Computed values

r²SCAN run on Ta2Nb2AsP3 (space group Cm), neutral P vacancy (site 3 of 3), 24-atom cell finished: average outward movement of the atoms coordinating the defect site = 0.029 angstrom, maximum host-atom displacement Δr_max = 0.072 angstrom